{"formula": "o-hafnia", "sg": "Pca2₁", "case": "substitutional Ti on the Hf site (Ti_{Hf})", "xc": "DFT-HSE06", "remark": "less sure for a partly filled d or f shell; the host's gap may be too narrow; this method missed its lab check", "(0/-1) charge transition level above the VBM [eV]": 3.71, "(0/-1) charge transition level below the CBM [eV]": 2.36, "(-1/-2) charge transition level above the VBM [eV]": 5.21, "(-1/-2) charge transition level below the CBM [eV]": 0.86}
{"formula": "3C-silicon carbide", "case": "substitutional Te on the C site (Te_{C})", "xc": "G0W0@r2SCAN + r2SCAN relaxation energies", "remark": "an unsure finite-size correction; not converged with the cell's size; not checked against measurements", "(+2/+1) charge transition level above the VBM [eV]": 1.98}
{"formula": "low quartz (silica)", "case": "substitutional Ir on the Si site (Ir_{Si}), most stable geometry for each charge state", "xc": "DFT-r2SCAN", "remark": "not checked against measurements", "(0/-1) charge transition level above the VBM [eV]": 3.56, "pressure coefficient of the energy separation from the VBM up to the (0/-1) level [meV/GPa]": -143, "pressure coefficient of EC − ε(0/-1) [meV/GPa]": 236}
{"formula": "alpha-tellurium dioxide", "sg": "P4₁2₁2", "case": "substitutional Cr on the Te site (Cr_{Te})", "xc": "G0W0@r2SCAN + r2SCAN relaxation energies", "remark": "less sure for a partly filled d or f shell; the host's gap may be too narrow; not converged with the cell's size; not checked against measurements", "(+2/+1) charge transition level above the VBM [eV]": 1.25}
{"formula": "interstitial Cr inside the layer in free-standing monolayer 2H-MoTe2", "xc": "dielectric-dependent range-separated hybrid r2SCAN", "remark": "the defect holds the carrier little better than the perfect sheet does; such values missed their lab check", "(-1/-2) charge transition level above the VBM [eV]": 2.29, "(-1/-2) charge transition level below the CBM [eV]": -0.39, "position of the -1/-2 defect transition level relative to E_vac [eV]": -3.11}
{"formula": "gallium antimonide", "case": "substitutional Cu on the Ga site (Cu_{Ga})", "xc": "r2SCAN+rVV10 with HSE06 band edges", "remark": "an unsure finite-size correction; spin-orbit coupling matters here, and is left out; less sure for a partly filled d or f shell; may be too deep; a charge may not be stable; only probably shallow; this method missed its lab check", "(0/-1) charge transition level above the VBM [eV]": 0.14, "(0/-1) charge transition level below the CBM [eV]": 0.74}
{"formula": "β-gallium(III) oxide", "sg": "C2/m", "case": "vacancy-N pair (V_{O}–N_{O}), most stable geometry for each charge state", "xc": "DFT-r2SCAN", "remark": "its two charges lie on unlike sites or axes; not checked against measurements", "(+1/-1) charge transition level above the VBM [eV]": 2.25, "pressure coefficient of the energy separation from the VBM up to the (+1/-1) level [meV/GPa]": -18, "pressure coefficient of EC − ε(+1/-1) [meV/GPa]": 64}
{"formula": "2H-tungsten disulfide", "sg": "P6₃/mmc", "case": "substitutional Ce on the W site (Ce_{W})", "xc": "DD-RSH-CAM", "remark": "not converged with the cell's size; less sure for a partly filled d or f shell; a lower state may be missing; not checked against measurements", "(0/-1) charge transition level above the VBM [eV]": 0.25, "(0/-1) charge transition level below the CBM [eV]": 1.37}
{"formula": "rhombohedral BTO", "sg": "R3m", "case": "substitutional As on the O site (As_{O})", "xc": "G0W0@r2SCAN + r2SCAN relaxation energies", "remark": "the host's gap is unsure; not converged with the cell's size; not checked against measurements", "(0/-1) charge transition level above the VBM [eV]": 2.68}
{"formula": "ZrO2", "sg": "Pca21", "case": "interstitial Mg", "xc": "DD-RSH-CAM", "remark": "the carriers may be the host's own; a lower state may be missing; this method missed its lab check", "(+2/0) charge transition level above the VBM [eV]": 5.40, "(+2/0) charge transition level below the CBM [eV]": 1.07}
{"formula": "gallium nitride", "case": "substitutional Fe on the Ga site (Fe_{Ga})", "xc": "DFT-HSE06", "remark": "less sure for a partly filled d or f shell; a charge may not be stable; the host's gap may be too narrow; this method missed its lab check", "(+1/0) charge transition level above the VBM [eV]": 0.02, "(+1/0) charge transition level below the CBM [eV]": 3.20}
{"formula": "cubic boron nitride", "sg": "F-43m", "case": "As interstitial (Asᵢ)", "xc": "G0W0@r2SCAN + r2SCAN relaxation energies", "remark": "a lower state may be missing; not converged with the cell's size; an unsure finite-size correction; the host's gap may be too narrow; the guest may have taken a host atom's site; a doubtful quasiparticle; not checked against measurements", "(+3/+1) charge transition level above the VBM [eV]": 1.91}
{"formula": "ceria (CeO2)", "sg": "Fm-3m", "case": "interstitial Cr", "xc": "DFT-HSE06", "remark": "a lower state may be missing; less sure for a partly filled d or f shell; r2SCAN misplaces the host's 4f levels; the host's gap may be too narrow; this method missed its lab check", "(+4/+3) charge transition level above the VBM [eV]": 1.48, "(+4/+3) charge transition level below the CBM [eV]": 2.15, "(+3/+2) charge transition level above the VBM [eV]": 3.01, "(+3/+2) charge transition level below the CBM [eV]": 0.62}
{"formula": "beta-Si3N4", "sg": "P63/m", "case": "Re on Si's site, net spin 1 μB at charge -2 and 0 μB at charge -3", "xc": "DFT-HSE06", "remark": "one charge is never the lowest (negative U)", "(-2/-3) charge transition level above the VBM [eV]": 3.73, "(-2/-3) charge transition level below the CBM [eV]": 2.04}
{"formula": "A-type lanthana", "case": "Zn interstitial (Znᵢ)", "xc": "DD-RSH-CAM", "remark": "a lower state may be missing; r2SCAN misplaces the host's 4f levels; the host's gap may be too wide; this method missed its lab check", "(+2/0) charge transition level above the VBM [eV]": 4.54, "(+2/0) charge transition level below the CBM [eV]": 1.74, "(0/-1) charge transition level above the VBM [eV]": 5.15, "(0/-1) charge transition level below the CBM [eV]": 1.13, "(-1/-3) charge transition level above the VBM [eV]": 5.31, "(-1/-3) charge transition level below the CBM [eV]": 0.98}
{"formula": "B-tantala", "sg": "C2/c", "case": "substitutional Pt on the Ta site (Pt_{Ta})", "xc": "G0W0@r2SCAN + r2SCAN relaxation energies", "remark": "spin-orbit coupling matters here, and is left out; less sure for a partly filled d or f shell; a charge may not be stable; the host's gap is unsure; not converged with the cell's size; not checked against measurements", "(-1/-2) charge transition level above the VBM [eV]": 3.80, "(-2/-3) charge transition level above the VBM [eV]": 3.85}